Calculations on EtOH adsorbed on bare NiSi(010), in the setting Pnma, whose b is the shortest axis (coverage 0.89 per nm², intact) with rev-vdW-DF2 (remark: not checked against measurements; the thin slab distorts; the surface is metastable, as it has a lower form) yield an E<sub>slab</sub>+ads − E<sub>slab</sub> − E<sub>ads</sub>,free of -0.98 eV.